Calculated properties

threefold vacancy beside Mg in HfO2 at Δμ(O) = −3 eV by VASP (PBEsol, Makov-Payne) => trap depth of the first electron 0.669 eV, vertical trap depth of the first electron 1.70 eV, E$_{binding}$ 1.79 eV